Formula & Space group & Case & Functional & Remark & Result \\
\hline
NbLaBa2O6 & R-3 & Ti(Nb), 1/4 substitution & OFR2 & - & net spin moment of the cell 1 μB; largest spin moment on one atom 0.121 μB \\
InGeI3 & Cmcm & Mn(In), 1/6 substitution & DFT (PBEsol) & doubtful: the moment doesn't fit the electron count, so bands are partly filled on this k-mesh & net spin moment of the cell 4.25 μB; largest spin moment on one atom 4.103 μB \\
FeMn7 & Fm-3m & Fe(Mn) (q = 0) (next to 12 Mn), 32-site supercell & DFT (r2SCAN) & doubtful & net spin moment of the cell 116.4 μB \\
V3Ba2O9 & P21 & Y(V) (site 1 of 3), 1/6 substitution & MGGAC & - & net spin moment of the cell 0.021 μB; largest spin moment on one atom 0.002 μB \\
ZrGe2Si3N8 & Imm2 & V(Ge) (q = 0), 28-site supercell & optPBE-vdW & doubtful: the moment doesn't fit the electron count, so bands are partly filled on this k-mesh & net spin moment of the cell 1.595 μB; largest spin moment on one atom 0.405 μB \\
Ag2Cr2SbS6 & C2/m & Mn(Cr), 1/6 substitution & DFT (PBEsol) & - & net spin moment of the cell 16 μB; largest spin moment on one atom 3.267 μB \\
BaH2SiP4O14 & P-1 & Ge(P) (site 2 of 2), 1/8 substitution & optB88-vdW & - & net spin moment of the cell 1 μB; largest spin moment on one atom 0.548 μB \\
2H delafossite copper aluminum dioxide & - & Ru(Al), Ru doping level: 25% & DFT-LDA & doubtful & net spin moment of the cell 0.000 μB; largest spin moment on one atom 0.000 μB \\
Ba4As2ClI & P2/m & neutral Cl vacancy, 32-atom cell & DFT-LDA & doubtful: a missing or small moment may come from starting with too little spin, or none & net spin moment of the cell 0.000 μB; largest spin moment on one atom 0.000 μB \\
Cd7S2Te5 & R3m & V(Cd) (q = 0) (site 1 of 7), 42-site supercell & DFT (r2SCAN) & doubtful & net spin moment of the cell 0.263 μB; largest spin moment on one atom 0.086 μB \\
TaAg3Se2Te2 & Cmm2 & Se(Ag) (q = 0) (site 1 of 2), 32-site supercell & DFT (PBEsol) & - & net spin moment of the cell 0.974 μB; largest spin moment on one atom 0.156 μB \\
ilmenite zinc tin trioxide & - & Fe(Zn), 1/8 substitution & r2SCAN+rVV10 & - & net spin moment of the cell 4.074 μB; largest spin moment on one atom 3.595 μB \\
ZnTe (zinc telluride) & R-3m & V(Zn) (q = 0), 28-site supercell & r2SCAN+D3(BJ) & doubtful: the moment doesn't fit the electron count, so bands are partly filled on this k-mesh & net spin moment of the cell 0.745 μB; largest spin moment on one atom 0.072 μB \\
EuRbS2O8 & C2/c & N(O) (site 2 of 4), 1/32 substitution & DFT (PBEsol) & doubtful & net spin moment of the cell 26.19 μB; largest spin moment on one atom 6.172 μB \\
RhLiRb2H6 & P-3m1 & V(Li) (q = 0), 60-site supercell & TASK & - & net spin moment of the cell 0.998 μB; largest spin moment on one atom 0.309 μB \\
CuY3GeS7 & P63 & Cl(S) (site 2 of 3), 1/28 substitution & DFT (r2SCAN) & - & net spin moment of the cell 1 μB; largest spin moment on one atom 0.234 μB \\
VPO4F & P-1 & P(V) (q = 0) (site 2 of 2), 28-site supercell & r2SCAN+rVV10 & - & net spin moment of the cell 4 μB; largest spin moment on one atom 1.194 μB \\
Al7InP5As3 & Cm & V(As) (q = 0) (site 2 of 3), 32-site supercell & DFT (r2SCAN) & - & net spin moment of the cell 0.972 μB; largest spin moment on one atom 0.075 μB \\
Au3NbTe4 & P-43m & Cd substituting for Au, 1 in 12 & PBEsol+SOC & doubtful & net spin moment of the cell 0.495 μB; largest spin moment on one atom 0.174 μB; largest orbital moment on one atom, in size 0.003 μB \\
Al2InScN4 & P3m1 & V(N) (q = 0) (next to 3 Al and 1 In), 32-site supercell & DFT-LDA & doubtful & net spin moment of the cell 0.195 μB; largest spin moment on one atom 0.029 μB \\
MnSn2SbO8 & Cmmm & neutral O vacancy (next to 1 Mn, 1 Sb and 1 Sn), 24-atom cell & HSEsol & - & net spin moment of the cell 8 μB; largest spin moment on one atom 3.761 μB \\
MoWBa2O8 & I-4 & Cl(O) (next to 1 W), 1/16 substitution & rVV10 & - & net spin moment of the cell 1.002 μB; largest spin moment on one atom 0.621 μB \\
TiF3 (titanous fluoride) & Pm-3m & Mn(Ti), 1/8 substitution & r2SCAN+rVV10 & - & net spin moment of the cell 11 μB; largest spin moment on one atom 4.361 μB \\
InZnAsTe & R3m & Bi(Te), 1/7 substitution & HLE16 & doubtful & net spin moment of the cell 1 μB \\